aqueous-phase reaction between SiF3(OSiH3) and H2O2 forming SiF3(OOH) and SiH3(OH), un-ionized molecules at 1 M in pure water, without explicit solvation | ωB97M-V/C-PCM//B3LYP-D4 (remark: checked against only a few measurements) | Gibbs energy of reaction at 25 °C: 42.5 kJ/mol
the reaction NH* → H* + N* on Cu(111) | optB88-vdW//rev-vdW-DF2 (remark: the same calculation in rev-vdW-DF2 missed its lab check) | activation barrier from the adsorbed reactant: 2.15 eV
Zr(NEtMe)4 adsorbed on TiN(111), with a full layer of O in the places of the next N, non-dissociative adsorption, θ = 0.68 nm⁻² | vdW-DF2 (remark: an idealized termination; a bond of the surface opens) | shortest bond from adsorbate N to surface Ti: 2.09 Å
Ru(EtCp)2 adsorbed on bare RuAl(110), non-dissociative adsorption, θ = 1.00 nm⁻² | r2SCAN+rVV10 (remark: partly dissociated, with a bond stretched by over 18%; at best metastable, as a reacted form is lower in r2SCAN+rVV10) | shortest bond from adsorbate Ru to surface Ru: 2.89 Å | shortest bond from adsorbate Ru to surface Al: 2.61 Å | shortest bond from adsorbate C to surface Ru: 2.14 Å | shortest bond from adsorbate H to surface Ru: 1.87 Å | largest change in Ru-C bond length on adsorption: 1.493 Å | largest change in C-H bond length on adsorption: 0.098 Å